CsTe₂F₉ [No. 2]; r2SCAN+rVV10; shortest Te–F distance 1.88 Å; shortest Cs–F distance 2.95 Å
TlPt(PO₄)₂ [No. 148]; r2SCAN meta-GGA; shortest P–O distance 1.52 Å; shortest Pt–O distance 1.98 Å; shortest Tl–O distance 2.85 Å
Hf₂Mo₃Si [No. 194]; r2SCAN meta-GGA; closest Mo–Mo contact distance 2.56 Å; shortest Mo–Si distance 2.65 Å; shortest Hf–Mo distance 3.07 Å
Cs₂Sb [No. 62]; r2SCAN+rVV10; closest Sb–Sb contact distance 2.91 Å; shortest Cs–Sb distance 3.61 Å; closest Cs–Cs contact distance 3.73 Å
Ca₂Cu₃Ga [No. 194]; r2SCAN meta-GGA; shortest Cu–Ga distance 2.63 Å; shortest Ca–Cu distance 3.05 Å
Rb₃PrBi₂Se₆ [No. 12]; r2SCAN+rVV10; shortest Bi–Se distance 2.97 Å; shortest Pr–Se distance 3.00 Å; shortest Rb–Se distance 3.40 Å
TlMgGaO₄ [No. 160]; r2SCAN meta-GGA; shortest Ga–O distance 1.91 Å; shortest Mg–O distance 2.00 Å; shortest Tl–O distance 2.25 Å
Ca₃Nd₂UN₆ [No. 12]; r2SCAN meta-GGA; shortest U–N distance 2.22 Å; shortest Ca–N distance 2.50 Å; shortest Nd–N distance 2.51 Å